Simulation summary

crystal & space group & case & theory & remark & result \\
\hline
tetragonal ordered Si$_{1.5}$Ge$_{0.5}$C & I$\bar{4}$m2, #119 & biaxial ε$_∥$ = -3%, (001) plane & DFT (PBEsol) & - & lattice constant a 3.155 Å; lattice constant c 15.22 Å; density 3.966 g/cm³; mean distance to the nearest neighbour 1.960 Å; shortest distance from Si to its first shell of neighbours 1.882 Å; longest distance from Si to its first shell of neighbours 1.903 Å \\
La2O2Te & I4/mmm & -2% biaxial strain in the (001) plane & HSE06 hybrid DFT & - & theoretical smallest direct gap 3.003 eV \\
hexagonal AlAg & P$\bar{6}$m2, #187 & biaxial ε$_∥$ = -2%, (0001) plane & DFT (PBEsol) & - & strain normal to the (0001) plane 2.067 % \\
NbS$_2$ & - & sheet & DFT (PBE) & without LO-TO splitting & top optical phonon 377 cm-1 \\